DFT (LDA) run on Rh₃Sn (P6₃/mmc, #194), neutral Rh on the Sn site, 24-atom simulation cell, Sn-rich chemical potentials (remark: doubtful: it includes the strain energy of another functional's geometry) finished: defect formation energy = 2.12 eV
SCAN+rVV10 run on Ga3AlSb4 (C2221), neutral Ga-on-Sb antisite (next to 2 Al and 2 Ga), 32-atom cell, from the pure elements (remark: doubtful: it includes the strain energy of another functional's geometry) finished: defect formation energy = 1.57 eV
DFT (LDA) run on Cu₃IrMg₂ (R3̄m, #166), neutral B interstitial, 24-atom cell, chemical potentials of the pure elements finished: defect formation energy = 0.92 eV
DFT (r2SCAN) run on Al₃Ga₄N₅P₂ (Cm, #8), neutral Ga vacancy (site 2 of 4), 28-atom cell, chemical potentials of the pure elements finished: defect formation energy = 5.97 eV
MACE-MPA-0 (machine-learned potential) run on Fe₈MgTa₃ (P3m1, #156), neutral Ta vacancy (next to 12 Fe, 1 Mg and 3 Ta), 36-atom cell, chemical potentials of the pure elements finished: defect formation energy = 3.22 eV
DFT (PBEsol) run on CoFe₄Ni₁₁ (C2/m, #12), neutral Ni on the Fe site (next to 1 Co and 11 Ni), 48-atom cell, chemical potentials of the pure elements finished: defect formation energy = 0.39 eV
r2SCAN+rVV10+SOC run on ordered Ba₀.₇₅Sr₀.₂₅Mg (P4/mmm, #123), neutral H interstitial, 32-atom cell, chemical potentials of the pure elements (remark: doubtful: it includes the strain energy of another functional's geometry) finished: defect formation energy = -0.54 eV
PET-OMat-S (machine-learned potential) run on BaBiBrCa (R3̄m, #166), neutral Br vacancy, 32-atom cell, chemical potentials of the pure elements finished: defect formation energy = 3.60 eV